Simulation summary

AM05 run on W₃GaC₂ in P6₃/mmc, No. 194 finished: density of states within about 0.4 eV of the Fermi level = 0.585 states/eV per atom
OFR2 run on AgAuGa₂Se₈ in P1̄, No. 2 finished: density of states within about 0.4 eV of the Fermi level = 0.375 states/eV per atom
vdW-DF3-opt1 run on SrCu₄Sn₂ in I4/mcm, No. 140 finished: formation energy = -0.2 eV/atom
DFT (PBEsol) run on GaIn₃N₃As in P3m1, No. 156 finished: volume = 17 Å³/atom